Simulation summary

Calculations on MoMnF<sub>6</sub> in R-3 with HSE06 yield a theoretical minimum direct band gap of 2.36 eV.